When the reaction C=C + HF → C(F)-CH of one molecule with one C=C bond in amorphous C<sub>96</sub>H<sub>54</sub> (a-C:H, [H] = 36 at.%) (at one 1.34 Å bond picked for a low transition state, with the attacked C bonded to 3 C, and the double bond's other C to 1 H and 2 C at angles of 116° and 128° to the bond, with the molecule beside it, before it reacts) is calculated with r2SCAN+rVV10 (remark: the glass is a bond-switching model), the Bader charge of the attacked C is 0.07 e, the Bader charge of the double bond's other C is -0.25 e, the Bader charge of the molecule's F is -0.80 e and the Bader charge of the transferred H is 0.71 e.